According to r²SCAN+rVV10, Sr₃Pa₂MgP₆ [C2/m] has an average Bader volume per Sr atom of 19.1 Å3, an average Bader volume per Pa atom of 20.3 Å3, an average Bader volume per Mg atom of 6.8 Å3 and an average Bader volume per P atom of 32.9 Å3. At the r²SCAN+rVV10 level, Fr₂NaYbCl₆ [Fm3̄m] shows an average Bader volume per Fr atom of 41.4 Å3, an average Bader volume per Na atom of 8.8 Å3, an average Bader volume per Yb atom of 13.4 Å3 and an average Bader volume per Cl atom of 32.6 Å3. According to r2SCAN, ScZr₅Ru₆ [Cmmm] has an average Bader volume per Sc atom of 10.0 Å3, an average Bader volume per Zr atom of 13.0 Å3 and an average Bader volume per Ru atom of 21.8 Å3. At the r2SCAN level, MnPdCuAu [I4̄m2] shows an average Bader volume per Mn atom of 10.7 Å3, an average Bader volume per Pd atom of 16.6 Å3, an average Bader volume per Cu atom of 11.9 Å3 and an average Bader volume per Au atom of 19.2 Å3. At the r2SCAN level, Fe₅Co₂ [I4/mmm] shows an average Bader volume per Fe atom of 11.3 Å3 and an average Bader volume per Co atom of 11.9 Å3. At the r2SCAN level, BaSnO₃ (barium metastannate) [R3̄] shows an average Bader volume per Ba atom of 23.9 Å3, an average Bader volume per Sn atom of 10.7 Å3 and an average Bader volume per O atom of 15.4 Å3. At the r²SCAN+rVV10 level, BaSr2As4 [Fdd2] shows an average Bader volume per Ba atom of 27.7 Å3, an average Bader volume per Sr atom of 20.5 Å3 and an average Bader volume per As atom of 35.0 Å3. At the r2SCAN level, RbMn₅Se₈ [C2/m] shows an average Bader volume per Rb atom of 27.7 Å3, an average Bader volume per Mn atom of 11.3 Å3 and an average Bader volume per Se atom of 29.2 Å3. According to r2SCAN, Pd₇Pt₃ [C2/m] has an average Bader volume per Pd atom of 14.3 Å3 and an average Bader volume per Pt atom of 16.7 Å3. According to r2SCAN, YSc₅Cu₆ [Immm] has an average Bader volume per Y atom of 15.9 Å3, an average Bader volume per Sc atom of 11.8 Å3 and an average Bader volume per Cu atom of 22.7 Å3. At the r2SCAN level, CuZn₂GaSe₄ [R3m] shows an average Bader volume per Cu atom of 15.5 Å3, an average Bader volume per Zn atom of 14.7 Å3, an average Bader volume per Ga atom of 16.5 Å3 and an average Bader volume per Se atom of 30.1 Å3. According to r2SCAN, YRu2GeSi [I4mm] has an average Bader volume per Y atom of 15.1 Å3, an average Bader volume per Ru atom of 19.6 Å3, an average Bader volume per Ge atom of 17.4 Å3 and an average Bader volume per Si atom of 13.7 Å3.